DFT results

Compound & Space group & Case & Theory & Result \\
\hline
chalcopyrite magnesium silicon arsenide & - & palladium incorporated on the silicon sublattice (Pd_{Si}), 1/16 substitution & DFT-r2SCAN & a-axis lattice constant 5.935 angstrom; c-axis length 10.65 angstrom; mean distance between the dopant and its 4 nearest neighbours 2.432 angstrom; volumetric strain based on volume per atom 0.256 % \\
Y3CoAlS7 & P6_3, no. 173 & - & HLE17 & largest on-site spin moment 1.095 Bohr magnetons \\
Pt4NiAu & P4/mmm, no. 123 & - & PBEsol+DMFT & largest screened d-shell local moment in the paramagnetic phase 0.378 Bohr magnetons; highest instantaneous on-site magnetic moment of the d electrons 1.062 Bohr magnetons \\
TiMoC & I41md & - & DFT-PBEsol & softest optical mode frequency at q = 0 (negative if unstable) 182.4 cm-1 \\